crystal; symmetry; functional; refractive index at 589 nm (across c); refractive index at 589 nm (along c)
Na3LiBe2H8; P-3m1; r²SCAN shifted to the HSE06 gap; 1.73; 1.71